Simulation summary

crystal & space group & system & method & remark & result & experiment \\
\hline
monoclinic Br3ClH3I2Lu3 & Cm & - & r2SCAN+D3(BJ) & - & density 6.527 g/cm³; mean distance to the nearest neighbour 2.528 Å; lattice constant a 6.506 Å; lattice constant b 11.27 Å; lattice constant c 7.642 Å; β of the conventional cell 106.2 ° & - \\
Pd4AuSn & C2/m & - & r2SCAN & without LO-TO splitting & top optical phonon 195 cm⁻¹ & - \\
ZrZnIn2 & P4/mmm & at 1.5 GPa & MS2 & - & density of states within about 0.2 eV of the Fermi level 0.252 states/eV per atom; mean Fermi velocity 8.633 10⁵ m/s & - \\
cubic Cd7Sn & Fm-3m & lattice parameters set to Ag7Sn values & MACE-MPA-0 (machine-learned potential) & without LO-TO splitting & top optical phonon 197 cm⁻¹ & - \\
tetragonal Al4AsBi2Sb & I-4 & - & PBEsol & without LO-TO splitting & top optical phonon 336 cm⁻¹ & - \\
orthorhombic Mo2Te8TiW & Pmm2 & at 0.5 GPa & r2SCAN+rVV10 & - & volume 25.6 Å³ per atom & - \\
monoclinic Co3Ir5Nb4 & P2/m & - & HSE06 & doubtful & energy of formation -0.36 eV per atom & - \\
3R-S2W & R3m & +1.2% uniaxial deformation along [1-100] & LDA & - & computed smallest direct gap 1.750 eV & unstrained S2W (3R, R3m): smallest direct gap 2.06 eV (77 K, A exciton transition energy, exciton binding not added) \\
trigonal AsO6SbSr & P312 & lattice parameters set to BaSbAsO6 values & HSE06+BSE & - & binding energy of the lowest direct exciton 0.720 eV; refractive index at 589 nm with excitons 1.923 & - \\
tetragonal NbRh & P4/mmm & - & LDA & - & density of states within about 0.2 eV of the Fermi level 0.831 states/eV per atom; mean Fermi velocity 5.997 10⁵ m/s & - \\
dehydroxylated pyrophyllite (Al2Si4O11) & P-1 & +1.5% biaxial strain in the (001) plane & r2SCAN+D3(BJ) & without LO-TO splitting & top optical phonon 1114 cm⁻¹ & - \\
cubic AlNiRuTi & F-43m & lattice parameters set to HfRuNiAl values & HSE06 & - & net moment 0.25 μB per atom & - \\